DFT results

formula, symmetry, method, result
titanium iron aluminum boride Ti2Fe5AlB2, "P4/mbm, #127", DFT-r2SCAN, unscreened plasma frequency 3.13 eV; root mean square (RMS) electron velocity on the Fermi surface 2.64 ×10⁵ m/s; bulk resistivity × electron mean free path 16.1 ×10⁻¹⁶ Ω m²; lowest plasma frequency ωp 1.61 eV; highest plasma frequency ωp in any direction 4.91 eV; best-axis ρλ 7.18 ×10⁻¹⁶ Ω m²
Ba3ZnGa4 intermetallic, "Pmmn, #59", DFT-r2SCAN, unscreened Drude plasma energy 1.88 eV; smallest principal value of unscreened ħω_p 0.94 eV; lowest plasmon frequency 10.23 eV; αs (opaque sample) 50 %; daylight transmission at 10 nm thickness 23 %; width of the photon-energy range with hyperbolic dispersion 0.00 eV